* BaIr$_4$In$_2$Sn$_4$ in I-42m, No. 121: r2SCAN meta-GGA pressure derivative of the band gap -0.4 meV/GPa, calculated derivative of the band gap with respect to ln V 0.04 eV, calculated slope of the minimum direct gap vs. ln(V/V$_0$) -0.36 eV, bulk modulus (K) 121 GPa
* TaNb$_4$Si$_3$ in I4/mcm, No. 140: r2SCAN meta-GGA elastic modulus c$_{11}$ 401 GPa, elastic modulus c$_{12}$ 129 GPa, elastic modulus c$_{13}$ 110 GPa, elastic modulus c$_{33}$ 351 GPa, elastic modulus c$_{44}$ 92.1 GPa, elastic modulus c$_{66}$ 136 GPa
* ordered Rb$_{0.2}$Na$_{0.8}$I in C2/m, No. 12: r2SCAN+rVV10 shortest Na–I bond length 3.16 angstrom, shortest Rb–I bond length 3.49 angstrom
* AcAuAsH in P3m1, No. 156: r2SCAN meta-GGA m$_h$* (ab plane) 0.13 m_e, m$_h$* along c 0.51 m_e